r²SCAN+rVV10 predicts that TlThBr5 (Immm) has an energy spacing of the two uppermost valence bands of 0.26 eV.

r²SCAN+rVV10 predicts that monoclinic C₁₉H₁₃BF₂N₂O₂ (Cc) has an energy spacing of the two uppermost valence bands of 0.00 eV.